First-principles data

According to PBE0-D3(BJ)//ωB97X-D3(BJ), the gas-phase dissociation AlH(PH3) → Al(PH3) + H (remark: not checked against measurements) has a 0 K bond dissociation energy of 2.80 eV.
According to HSE, interstitial F next to interstitial F in wurtzite GaN (space group P63mc) (in its lowest form at each charge) (remark: not checked against measurements) has a V_rel (q = -2, EF = VBM) of 17.4 Å3, a relaxation volume in charge state -2 with the Fermi level at the conduction band minimum of 5.2 Å3, a sensitivity of the defect formation energy to biaxial tensile strain in the (001) plane, charge state -2, electron chemical potential at the VBM of -174 meV/%, a strain derivative of the defect formation energy for uniaxial stress along [100] (tensile strain positive), charge state -2, EF at the VBM, minimum over defect orientations of -66 meV/% and a maximum strain derivative of the defect formation energy over orientations, uniaxial tension along [100], charge state -2, Fermi level at the VBM of -47 meV/%.
According to ωB97X-D3(BJ), gaseous Ti(NH2NH)F3 has a μ of 5.40 D.
At the ωB97M-V without VV10//ωB97X-D3(BJ) level, gaseous PdOBr (name: bromooxopalladium) shows a dipole moment μ of 1.78 D.